Calculated properties

## H at the Σ5 (001) twist grain boundary in fcc Cu, most stable site, one solute atom per 0.64 nm²
DFT (r2SCAN) results
closest H-Cu separation at the solute atom: 1.71 angstrom
QTAIM charge of the H solute: -0.26 e
atomic volume of the H solute (Voronoi): 7.5 Å^3